Calculations on Sb3/MoS2 monolayer, freestanding, with 1 in 16 top S atoms vacant (lowest form found, unreacted with the surface) with PBEsol (remark: the same calculation in r2SCAN+rVV10 missed its lab check; a cluster changed between flat and heaped in this method; the flat form isn't level) yield a cohesive energy per atom of the adsorbed cluster, including its bonding to the surface, vs. free atoms (positive = bound) of 2.76 eV.

Calculations on tricarbonyl(trimethylenemethane)ruthenium adsorbed on a full inhibitor layer of trimethoxy(propyl)silane (bound by Si(nPr)(OMe)3 → SiC5H13O2* + CH3O*; 1.3 per nm²), less one molecule per cell, on bare TiSi2 (C54) (001) (1.57 nm² cell) with r2SCAN+rVV10 (remark: not checked against measurements; the slab has a lower form) yield a molecular ΔE_ads (negative for binding) of -3.27 eV.

With PBE0-D3(BJ)/SMD//B3LYP-D4, we obtain for the aqueous cleavage of the Si-H bond of SiH(SiH3)2-H (a cluster model of silicon) by HF with H3O⁺ (3 further explicit waters, etchant at 1 mol/L, its parts already together, direct path with no adduct) (remark: this method missed its lab check; the change with temperature is unreliable) a log10 of the per-bond transition state theory rate in s⁻¹ at 80 °C with 1 M preformed etchant complex of -3.2.

With ωB97M-V/SMD//B3LYP-D4, we obtain for the first transition state in the aqueous cleavage of the P-O bond of PO(OH)2-OSi(OH)3 (a cluster model of phosphosilicate glass) by HF (3 further explicit waters, etchant at 1 mol/L, associative path; at this point: P-F forms and H transfer) a WBI(P–O_leaving) of 0.79, a net atomic charge of the phosphorus centre from intrinsic atomic orbitals of 2.28 e, an IAO charge q(O) of the leaving atom of -0.96 e and a Wiberg bond index (WBI) for the incipient P–F bond of 0.27.

With PBE0-D3(BJ)//ωB97X-D3(BJ), we obtain for the gas-phase dissociative ionization e⁻ + Bi(OtBu) → Bi⁺ + OtBu + 2 e⁻ (remark: not checked against measurements; an atom's spin-orbit lowering may be too small) a thermochemical threshold Eth(0 K) of 9.60 eV.

Calculations on the reaction Hf(NMe2)4 → HfC6H18N3* + C2H6N* (Hf(NMe2)4 = tetrakis(dimethylamido)hafnium) on Mo(110)-(2×1)-O (0.5 ML, threefold hollow sites) (1.12 nm² cell) with rev-vdW-DF2//r2SCAN+rVV10 (remark: not checked against measurements) yield a reaction energy from the separated reactants to the adsorbed products, with the surface annealed of -2.93 eV.

Calculations on In/1H-WSe2 monolayer with one upper-face Se monovacancy (one In atom, no substrate) (where it lands from below) with r2SCAN+rVV10 (remark: this method missed its lab check) yield a height relative to the layer mid-plane (negative below) of -3.90 Å.

Calculations on Mo(NH2)I3* dissociation to Mo(NH2)I2* and I* on the Mo/N termination of β-Mo2N(001) with optB88-vdW//rev-vdW-DF2 (remark: the same calculation in rev-vdW-DF2 missed its lab check; the program warned about an electronic state; close to its periodic image, so may depend on the cell's size; further bonds break past the saddle) yield a forward activation barrier from the adsorbed reactant of 0.23 eV.

Calculations on a two-Si-backed N dangling-bond trap near Si3N4 on polar-face Al0.25Ga0.75N (2.7 Å into the amorphous Si3N4 from interface 1, the metal face, (0001), of Al0.25Ga0.75N against Si3N4, total charge 0, reaction: N-H → bare N + H on a nearby anion) with HISS (remark: one path at one site in one model; not checked against measurements) yield an Ea (forward) of 1.15 eV, a back-reaction barrier, Eb,rev of 0.31 eV and a reaction energy, ΔE of 0.84 eV.

With rev-vdW-DF2, we obtain for H2O(ads) → OH(ads) + H(ads) on Al-terminated γ-TiAl(110) (remark: this method missed its lab check) a forward activation barrier from the adsorbed reactant of 0.34 eV and a transition-state energy referenced to the vapor-phase reactant of -0.21 eV.

With r2SCAN, we obtain for 4H-SiC (P63mc) with Te on 2.78% of the C sites (1.3×10²¹ cm⁻³) (periodic array of neutral dopants, site beside 4 Si (hexagonal), at the undoped r2SCAN lattice, second-lowest competing form, site symmetry 3m) (remark: not checked against measurements) an energy relative to the preferred form with site symmetry m of 0.24 eV, an interatomic distance from Te averaged over its first nearest neighbors (1NN) of 2.364 Å, a shortest bond length around Te of 2.350 Å, a longest Te nearest-neighbor bond length of 2.369 Å, an off-centre displacement of tellurium of 0.06 Å and a total magnetic moment per dopant of 0.51 Bohr magnetons.

Calculations on a substitutional Zr impurity at the Ge site (ZrGe) in rutile germanium dioxide (in its lowest form at each charge) with HSE06 (remark: not checked against measurements) yield a relaxation volume in charge state 0 of 10.7 Å3, a dE_f/dε for biaxial strain in the (001) plane, tension positive, q = 0 of -163 meV/% and a strain derivative of the defect formation energy under uniaxial tension along [100], charge state 0 of -45 meV/%.

Calculations on ferromagnetic Ni(100) with one Ni atom at a depth of 5.2 Å replaced by O (O relaxes off the site) with rev-vdW-DF2 yield a vertical offset of O above the highest atoms of the clean substrate of -4.71 Å, an off-center displacement of O of 0.85 Å, a r(O–nearest Ni) of 1.87 Å, a Bader effective charge of O of -0.85 e, a change in the slab's magnetic moment of -0.2 μB and a max. host atom displacement of 0.05 Å.

Calculations on the transition state of the gas-phase ligand exchange Cu(dmap)2 + BH3 → CuH(dmap) + BH2OCH(CH2N(CH3)2)(CH3) (doublet path, step 2 of 2; dmap: 1-dimethylamino-2-propoxide) with ωB97X-D3(BJ) yield a B–O distance (bond formed in the reaction) of 1.46 Å and a boron-oxygen bond order from Mayer analysis for the bond that the reaction forms of 1.01.

Calculations on an O atom (bonded to 4 Zn; 2.94 Å from the defect) at an O vacancy holding one H (charge +1; as H on metal; the missing O was bonded to 4 Zn; nearest metals Zn at 1.8 Å, Zn at 2.0 Å, Zn at 2.5 Å, Zn at 3.0 Å and Ga at 3.0 Å) in amorphous ternary oxide containing gallium and zinc in a mole ratio of 1 to 2 with r2SCAN (remark: not checked against measurements; a learned potential made the glass; without the cell's charged background, about 0.2 eV higher per unit of positive charge; with the core hole its sign may differ) yield an O 1s binding energy shift without final-state effects, relative to the O average in the defect-free film of -0.23 eV and an initial-state O 1s core-level shift (CLS) from the same atom's binding energy in the pristine structure of -0.13 eV.

Calculations on the gas-phase ion-pair formation e⁻ + Ta(OMe)2 → Ta(OMe)⁺ + OCH3⁻ + e⁻ with CCSD(T)//ωB97X-D3(BJ) (remark: not checked against measurements; a ground state's spin is unsure) yield a thermochemical threshold Eth(0 K) of 10.57 eV.

With r2SCAN with HSE06 band edges, we obtain for a substitutional Ge impurity at the Mg site (GeMg) in B1 magnesium oxide (remark: a further charge may be stable) a highest stable charge q of 2 e and a lowest stable charge state q of 0.00 e.

With PBE0-D3(BJ)//ωB97X-D3(BJ), we obtain for the gas-phase ion-pair dissociation e⁻ + MoF3Cl3 → MoF3Cl2⁺ + Cl⁻ + e⁻ (remark: not checked against measurements) a thermochemical threshold Eth(0 K) of 7.65 eV.

With r2SCAN ΔSCF on r2SCAN+rVV10 geometries, we obtain for a C atom (bonded to 2 H and 2 C; one of 2 alike) of intact adsorbed 3-hexyne on adsorbate-free W (110) facet (coverage 0.88 per nm²) (remark: not checked against measurements) a core-level C 1s binding-energy shift (relative to C bonded to 2 H and 2 C in gaseous hexyne, after adding the adsorbate-free surface's work function) of -1.50 eV, an initial-state part of the C 1s shift (relative to C bonded to 2 H and 2 C in gaseous hexyne, after adding the adsorbate-free surface's work function) of 1.26 eV and a final-state (screening) part of the C 1s shift (relative to C bonded to 2 H and 2 C in gaseous hexyne, after adding the adsorbate-free surface's work function) of -2.76 eV.

Calculations on a vacancy of Hf in HfSiO4 (I41/amd) (charge +2, spin 1, about C2 symmetry) with DD-PBE0 on HSE06 geometries (remark: the state is in doubt) yield a spin population summed over all Hf atoms of -0.02 electrons, a spin population summed over all O atoms of 2.03 electrons and a spin population summed over all Si atoms of -0.01 electrons.

Calculations on the Mo(CO)⁻ + NO channel of dissociative attachment to Mo(CO)(NO) in the gas phase with ωB97M-V//ωB97X-D3(BJ) (remark: not checked against measurements; a ground state's spin is unsure; spin-contaminated) yield a thermochemical threshold Eth(0 K) of 1.68 eV.

Calculations on an unsupported 6-cation-layer (001) slab cleaved from ferroelectric o-Hf0.5Zr0.5O2 (Pca21) (polar axis c, Hf and Zr in alternate planes, with 1 HCl taken up on each face per 26 Å² cell, faces named by its polarization as cut) with r2SCAN on r2SCAN+rVV10 geometries (remark: not checked against measurements; the film left that phase as it relaxed, and what it became depends on the search) yield a surface excess energy per unit area relative to the parent crystal and gaseous HCl at 0 K, averaged over both sides of 0.716 J m⁻² and an E − E_ref (ref.: bulk monoclinic P21/c with isolated HCl at 0 K) of 252.4 meV per cation.

With transition-state theory with Eckart tunneling on PBE0-D3(BJ)//ωB97X-D3(BJ), we obtain for the gas-phase abstraction Cu(iPr-amd) + CH3 → Cu(CH3CH(CH2)NC(CH3)NCH(CH3)CH3) + CH4 (iPr-amd: N,N'-diisopropylacetamidinate) (remark: not checked against measurements; the pair may be trapped as a complex) a log10 k at 100 °C (high-pressure limit, k in cm³ molecule⁻¹ s⁻¹) of -15.7, a log10 k at 200 °C (high-pressure limit, k in cm³ molecule⁻¹ s⁻¹) of -15.5, a log10 k at 300 °C (high-pressure limit, k in cm³ molecule⁻¹ s⁻¹) of -15.2 and a log10 k at 400 °C (high-pressure limit, k in cm³ molecule⁻¹ s⁻¹) of -15.0.

With LAK + Boltzmann transport with a constant relaxation time, we obtain for PdTiGe (P-62m) (r2SCAN structure) (remark: the same calculation in r2SCAN missed its lab check on Hall coefficients for a constant mean free path; the mean Hall coefficient's sign depends on the scattering that is assumed) an initial slope dρ_H/dB of the ordinary Hall resistivity for B ∥ a at 295 K (negative if electron-like) of 21.1 ×10⁻¹⁰ m³/C, an ordinary weak-field Hall coefficient at 295 K with the field along the c axis (negative for electron-like carriers) of 17.7 ×10⁻¹⁰ m³/C and a direction-averaged ordinary low-field Hall coefficient RH at 295 K (negative for electrons) of 20.0 ×10⁻¹⁰ m³/C.

With rev-vdW-DF2//r2SCAN+rVV10, we obtain for the reaction O-H* + HfCp(NMe2)3 → O-Hf(C5H5)(NMe2)2* + HNMe2 (HfCp(NMe2)3 = (cyclopentadienyl)tris(dimethylamido)hafnium) at a full inhibitor layer of pyrrole (bound by pyrrole + OH* → C4H4N* + H2O; 3.3 per nm²), less one molecule per cell, on amorphous HfO2 surface bearing 6.7 OH groups per nm² (1.19 nm² cell) (remark: not checked against measurements; a spectator ligand has slipped on or left its metal; one patch of a glass that a learned potential made) an E(adsorbed products) − E(separated reactants) of -0.05 eV.

Calculations on interstitially dissolved Cl in the subsurface region of Al3Sc(111) terminated by Al and Sc (1.1 Cl atoms/nm², most stable site 2.15 to 4.3 Å deep) with rev-vdW-DF2 (remark: a host atom moved far off its site) yield a max. host atom displacement of 1.26 Å and a host-lattice distortion energy E_dist of 2.79 eV.

Calculations on amorphous Ta36Si14N50 with one Ta atom replaced by Si (mean over sites) with r2SCAN (remark: not checked against measurements; a learned potential made the glass; only 1 site gave a value) yield a site-substitution energy against elemental bulk Si and Ta of 1.04 eV.

Calculations on dissociative ionization of gaseous CoO by electron impact to give Co + O⁺ + 2 e⁻ with r2SCAN-D4//ωB97X-D3(BJ) (remark: not checked against measurements; the double hybrid and the other functionals disagree) yield a thermochemical threshold Eth(0 K) of 18.19 eV.

Calculations on the antipolar Pbca polymorph of HfO2 containing 12.5% aluminum in its cation sublattice and 6.25% fluorine in its anion sublattice (stress-free, one quasi-random Hf28Al4O60F4 cell) with r2SCAN (remark: not checked against measurements; a more distorted form of the stress-free polar phase is lower) yield a total energy difference with respect to the polar Pca2_1 polymorph of 2.7 meV per formula unit.

With rev-vdW-DF2, we obtain for adsorbed POF3 on Ru(0001) (remark: this method missed its lab check on binding energies; some starts fell apart, so it may be short-lived) a harmonic Gibbs free energy of adsorption at 10 Pa and 200 °C of 0.27 eV, a harmonic Gibbs free energy of adsorption at 10 Pa and 300 °C of 0.52 eV and a harmonic Gibbs free energy of adsorption at 10 Pa and 400 °C of 0.76 eV.

Calculations on RuP3 (P-1) with rev-vdW-DF2 yield a mean atomic volume of 15 A^3/atom.

With optB88-vdW//rev-vdW-DF2, we obtain for the surface reaction NH3(ads) + Cl(ads) → NH2(ads) + HCl(ads) on Si-terminated IrSi(011) (lattice parameters b < a < c) (remark: the same calculation in rev-vdW-DF2 missed its lab check) an activation barrier from reactants adsorbed at infinite separation of 1.34 eV.